Compound; Symmetry; System; Functional; Remark; Result
NaLiTa2S4; P-3m1, no. 164; -; optB88-vdW; -; lowest zone-centre optic mode frequency (negative when imaginary) 46.77 cm⁻¹
Pd3In; Pm-3m, no. 221; +1% uniaxial strain along [001]; HSE06; -; lowest zone-centre optic mode frequency (negative when imaginary) 115.3 cm⁻¹
Sr3As2; P-3m1, no. 164; -; r²SCAN; doubtful: it relaxed to a cell whose proportions differ from the given one's by over 8%; lowest zone-centre optic mode frequency (negative when imaginary) 86.13 cm⁻¹
HfAuIn; F-43m; -; PBEsol; -; "lowest zone-centre optic mode frequency (negative when imaginary) 139.1 cm⁻¹; Δn (ne − no) 0.000"
TaAu2Cu; P4mm, no. 99; -; PBEsol; -; "lowest zone-centre optic mode frequency (negative when imaginary) 67.91 cm⁻¹; basal-plane ρe-ph at 300 K 13.52 uOhm cm; c-axis electron-phonon resistivity at 300 K 27.92 uOhm cm; electron-phonon coupling parameter 0.463; mean free path of electrons at 300 K 6.324 nm"
FeGa; P6/mmm, no. 191; -; HISS; doubtful; lowest zone-centre optic mode frequency (negative when imaginary) 46.93 cm⁻¹
Ni4Zn3Al; I4/mmm, no. 139; at 5 GPa; SevenNet-0 (machine-learned potential); -; lowest zone-centre optic mode frequency (negative when imaginary) 120.2 cm⁻¹
La2GaAl2Ge; P-6m2, no. 187; -; SevenNet-0 (machine-learned potential); -; lowest zone-centre optic mode frequency (negative when imaginary) 54.24 cm⁻¹